{"compound": "Ba₃Zn₄Ge₂", "space_group": "C2/m", "system": "V_Ba⁰ defect (site 2 of 2), vs. pure elements, 27 atoms/cell", "method": "r2SCAN meta-GGA", "E_form [eV]": 2.8}
{"compound": "Ru2Ir2Co", "space_group": "R3m", "system": "(11-20) surface, 8.0 Å film", "method": "DFT (PBEsol)", "DOS near E_F (about ±0.2 eV) [states/eV per atom]": 1.330, "DOS spin polarization near E_F [%]": -7.25, "largest atomic spin magnetic moment [μ_B]": 1.670}
{"compound": "In₆N₃PAs₂", "space_group": "Cm", "system": "V_In⁰ defect (site 6 of 6), vs. pure elements, 36 atoms/cell", "method": "PET-MAD-S 1.6 (machine-learned potential)", "E_form [eV]": 3.1}
{"compound": "CoSn2", "space_group": "I4/mcm", "system": "Pt substituting for Sn, 1 in 16", "method": "optB86b-vdW", "DOS near E_F (about ±0.4 eV) [states/eV per atom]": 0.688}
{"compound": "Mo₂Si₃Ge", "space_group": "Amm2", "system": "(0 1 0)-oriented surface, t_film = 9.1 Å", "method": "DFT (PBEsol)", "work function [eV]": 4.3}
{"compound": "RbKCuAs", "space_group": "P2₁/m", "system": "Ba_Rb defect, substitution level 1/8", "method": "r2SCAN+SOC", "remark": "doubtful: it includes the strain energy of another functional's geometry", "energy of substitution [eV]": 0.2}
{"compound": "MnZnF₄", "space_group": "P2₁/c", "system": "(0 1 0)-oriented surface, t_film = 7.2 Å", "method": "DFT (PBEsol)", "remark": "not the ground state", "surface energy σ [J/m²]": 0.5}
{"compound": "In3Cu2Co2Sb3", "space_group": "P3m1", "method": "MACE-MPA-0 (machine-learned potential)", "enthalpy of formation [eV/atom]": 0.0}